Computed values

non-crystalline Zr0.36Al0.26La0.26Ti0.12O1.74; r2SCAN+rVV10 (remark: a learned potential made the glass); mean Born charge (Al) 2.90 e; mean Born charge (La) 4.21 e; mean Born charge (O) -2.40 e; mean Born charge (Ti) 4.48 e; mean Born charge (Zr) 4.88 e
non-crystalline Hf0.52Ba0.32Al0.16O1.6; r2SCAN+rVV10 (remark: a learned potential made the glass); mean Born charge (Al) 2.72 e; mean Born charge (Ba) 2.75 e; mean Born charge (Hf) 4.48 e; mean Born charge (O) -2.28 e